Simulation summary

Within DFT (LDA), Bi₂Te (P-3m1) is found to have a shear modulus of 25 GPa and a Young's modulus of 63 GPa. CdCuAgSiSe₄ (I-4) was studied in DFT (r2SCAN) (remark: without LO-TO splitting), where its highest zone-center phonon equals 400 cm-1. Within DFT (r2SCAN), SnSrTeO₆ (P312) is found to have a magnetic moment of 0.0 μB/atom. Al₄CdO₇ (C2/c) was studied in DD-r²SCANH with spin-orbit coupling, where its excess of the least direct gap over the band gap by DD-r2SCANH equals 0.00 eV.